Simulation summary

Crystal	Symmetry	Functional	Remark	Magnetic moment [μB per atom]
chalcopyrite AgAlSe2	I-42d	r²SCAN+rVV10	-	0.00
La₃MnPO₃Te	P4/nmm, no. 129	hybrid DFT (HSE06)	-	0.00
VMo2GaB4	Pmmm	DFT (r2SCAN)	-	0.00
lanthanum dititanate	Cmc2₁, no. 36	DFT (r2SCAN)	-	0.00
CaMnTiN3	Pnma	DFT (r2SCAN)	-	0.00
BaBiSnF₇	P2₁, no. 4	DFT (r2SCAN)	-	0.00
NiWSiO₆	P2, no. 3	r²SCAN+U	-	0.00
NaAlO2	I-42d	r²SCAN+rVV10	-	0.00
CrGe3	Cmmm	DFT (r2SCAN)	-	0.04
AuIn₂Bi	R3̄m, no. 166	r²SCAN+rVV10	-	0.00
Sc₂TiSi	P4/nmm, no. 129	DFT (r2SCAN)	the magnetic order is undecided	0.14
Hf₂PtAl	Amm2, no. 38	DFT (r2SCAN)	-	0.00
Co₂ZrSe₃	C2/m, no. 12	r²SCAN+rVV10	the magnetic order is undecided	0.46
CuGa3O6	P21/m	DFT (r2SCAN)	-	0.00
ZrOs₃B₂	P6/mmm, no. 191	DFT (r2SCAN)	-	0.00
Y₂MnRh₄B₄	Fmmm, no. 69	DFT (r2SCAN)	-	0.00
LaCu₃O₂(CO₃)	C2/m, no. 12	r²SCAN+rVV10	-	0.00
Ba₃Cu₂O₅	Immm, no. 71	DFT (r2SCAN)	-	0.00
AuSb₂O₆	P1̄, no. 2	r²SCAN+rVV10	-	0.00
In₅Mo₆O₁₉	P321, no. 150	DFT (r2SCAN)	-	0.00
Ca₃Ru	R3̄c, no. 167	DFT (r2SCAN)	-	0.00
Ga₂TaSe₅	P1̄, no. 2	r²SCAN+rVV10	-	0.00
Nb₃V₂Mn₇	R3m, no. 160	DFT (r2SCAN)	-	0.90
Zr₂TiN₄	Amm2, no. 38	DFT (r2SCAN)	-	0.00
Mn2B5	C2/m	DFT-PBEsol	-	0.00
CoMnO3(OH)	Pmn21	DFT (r2SCAN)	-	0.00
ScTi₂C₂N	P3m1, no. 156	DFT (r2SCAN)	-	0.00
TmSc₃O₆	Ibca, no. 73	DFT (r2SCAN)	4f moments left out	0.00
BaAgTe₂	P2₁/c, no. 14	DFT (r2SCAN)	-	0.00
Co₂NbTe₆	P3̄m1, no. 164	r²SCAN+rVV10	the magnetic order is undecided	0.00
Ba2SiSb6	P21/m	DFT (r2SCAN)	-	0.00
Fe₂TaSn	Fm3̄m, no. 225	DFT (r2SCAN)	-	0.00